crystal & system & functional & remark & log10 of the fractional coverage of physisorbed or chemisorbed intact molecules in equilibrium with the gas at 250 °C, not counting reactions \\
\hline
clean TiN(100) & RuO4 adsorbed on a full inhibitor layer of ethanol (bound by EtOH → C2H5O* + ½ H2; 6.7 per nm²), 1.78 nm² cell, gas at 10 Pa & transition-state theory on r²SCAN+rVV10 & not checked against measurements; its electronic state is in doubt; the adsorbed precursor is ionized, so this holds only at about one per cell; with estimated vibrations & -1.7 \\
amorphous SiO2 with 4.1 OH per nm² & Mo(C6H6)2 adsorbed on a full inhibitor layer of bis(dimethylamino)dimethylsilane (bound by SiMe2(NMe2)2 + H* → SiC4H12N* + C2H7N; 2.1 per nm²), 1.45 nm² cell, gas at 10 Pa & transition-state theory on r²SCAN+rVV10 & not checked against measurements; a structure isn't fully relaxed; one patch of a glass that a learned potential made; the slab has a lower form; with estimated vibrations & -6.5 \\